DFT results

Crystal & Case & Functional & Remark & Transition-state energy relative to the isolated neutral dangling bond and gas-phase NH$_3$ [eV] & E$_{FS}$ − E(DB⁰) − E(NH$_3$, gas) [eV] \\
\hline
germanium dangling bond back-bonded to three germanium atoms near the interface of GeO$_2$ with Ge(001) & 1.5 Å into the Ge from interface 2, total charge 0, reaction: Ge• + NH3 → Ge-NH2 + H & r2SCAN+rVV10 & one path at one site in one model; the bonds that change differ from those named; the released atom ends up bonded, not free; an end point may not be fully relaxed; may include a change elsewhere in the stack; not checked against measurements & 1.01 & -0.03 \\